1. the MnP-type NiSi(010) / 7 H atoms per nm² / MnP-type NiSi(010) junction, listed from the bottom up, close-packed rows parallel: r²SCAN (remark: an idealized interface; a lower structure may exist) net Bader charge per unit area of the H -2.1 e/nm²